- O-vacancy–F complex near the interface of HfO₂ on SiO₂ on Si(001), 0.1 Å into amorphous SiO₂ from interface 1, the upper Si(001) face against SiO₂: HSE (remark: one site in one model; this method missed its lab check) +1/-1 CTL with respect to the VBM of Si 0.90 eV